Calculated properties

At the r2SCAN+rVV10 level, the reaction C2H2(g) → C2H2* (addition to dangling bonds; one C atom bonds to the bare site) at a bare Si atom at a step's edge on otherwise H-covered 4H-SiC(000-1) with bilayer steps (a neighbouring Si bears H, 2.62 nm² cell) shows a R(C-Si) in the transition-state geometry, new bond of 2.85 angstrom and a lower bound on the imaginary mode frequency at the first-order saddle point of 164 cm⁻¹.